DFT results

We ran Boltzmann equation in the hybrid HSE06 on BeZn8As6 (Cmm2, no. 35) and found that its proportion of κ_lat carried by interband phonon tunnelling at 300 K in HSE06 is 19 %, its ratio of largest to smallest principal lattice thermal conductivity at 300 K from the phonon Boltzmann equation at the HSE06 level is 1.07, its smallest principal value of the HSE06 BTE lattice thermal conductivity tensor at 300 K is 1.85 W/(m K), its mean fractional phonon linewidth ⟨Γ/ω⟩ at T = 300 K from HSE06 is 4.8 % and its average κL at 300 K (HSE06, BTE) is 1.92 W/(m K).

When LiNbMoS4 (P2/m, no. 10) (temperature: 300) is calculated with Boltzmann equation in r2SCAN+rVV10, the mean κ_lat at T = 300 K obtained by solving the phonon Boltzmann equation with r2SCAN force constants is 21.20 W/(m K), the vdW-corrected r2SCAN phonon thermal conductivity κph in the direction of poorest heat conduction at 300 K is 1.84 W/(m K), the κph anisotropy ratio (max/min, 300 K, r2SCAN-BTE) is 17.51, the mean phonon Γ/ω (r2SCAN+vdW, 300 K) is 0.9 % and the fractional contribution of intermode tunnelling to κph at T = 300 K from the phonon Boltzmann equation in r2SCAN is 0.84 %.

When TaGe2P4 (R3m, no. 160) (spin-orbit: if heavy) is calculated with Eliashberg theory (on r2SCAN's linear response, with PBEsol's spin-orbit correction), the clean-limit coherence length (r2SCAN, with any SOC correction) is 31 nm, the relative spread of the superconducting gap over the Fermi surface (r2SCAN, with any SOC correction) is 92 % and the λ⟨ω²⟩ (r2SCAN, with any SOC correction) is 288 meV².

We ran HSE06+D3 on (S6)(As4O6) (R-3m, no. 166) and found that its formation energy from the elements is -0.7 eV per atom.

We ran r2SCAN on the (105) facet of CaCu2Ga8 (I4/mmm, no. 139) and found that its surface energy is 0.9 J m⁻².

We ran rev-vdW-DF2 on BaBeSi (P4/nmm, no. 129) and found that its crystal density is 4.26 g/cm3, its E_hull (compound itself excluded from the hull) is 109 meV/atom and its DOS(EF) is 0.12 per eV per atom.

We ran r2SCAN+U on the (211) facet of Ni2SiO4 (Fd-3m, no. 227) and found that its surface energy is 2.0 J m⁻².

We ran r2SCAN+rVV10 on Ga5P3Se3 (Pc, no. 7) and found that its average volume per atom is 22 Å³/atom.

When the (100) surface of K3BaMg8Ga3F24 (Pm-3m) is calculated with r2SCAN (remark: may be polar), the surface energy is 0.7 J m⁻².

We ran Meep, on r2SCAN+rVV10 with the gap of HSE06 on Y2Bi12O14(TeO3)4TeSe2 (Fmm2, no. 42) and found that its wire-grid polarizer extinction ratio at 248 nm is 53.6 dB and its wire-grid polarizer transmittance at 248 nm is 40 %.

When protoenstatite (MgSiO3) is calculated with r2SCAN, the shear modulus is 70 GPa and the elastic modulus is 174 GPa. Experimentally, it has a shear modulus of 63 GPa (protoenstatite, 298 K, isotropic average). Experimentally, MgSiO3 (phase not stated) has a Young's modulus of 90 GPa (ceramic).

We ran phonons alone in r2SCAN, at 300 K on Ni5Cu2Be5Zn2 (P4/mmm, no. 123) and found that its r2SCAN electron mean free path at 300 K is 20.6 nm.

We ran PBEsol on GaHf5N8 (F-43m, no. 216) and found that its shear modulus is 86 GPa and its elastic modulus is 226 GPa.

When MoBO4 (I4_1/amd, no. 141) is calculated with r2SCAN+U, at 300 K with vibrations, the atomic volume at 300 K with phonon contributions (r2SCAN+U) is 8.94 Å³/atom.

We ran r2SCAN+U, at 300 K with vibrations on MgRh2TiO6 (R3) and found that its atomic volume at 300 K with phonon contributions (r2SCAN+U) is 10.45 Å³/atom.

When Sr2La (P4/nmm, no. 129) (spin-orbit: if heavy) is calculated with linear response in r2SCAN, the electron-phonon coupling strength from r²SCAN with any correction for spin-orbit interaction is 0.51.